Simulation summary

We ran DFT-LDA on ordered Ti₁.₅Hf₁.₅C₂ in P3m1 (same cell size and shape as Ti₃V₃C₄) and found that its density of states within about 0.2 eV of the Fermi level is 0.275 states/eV per atom.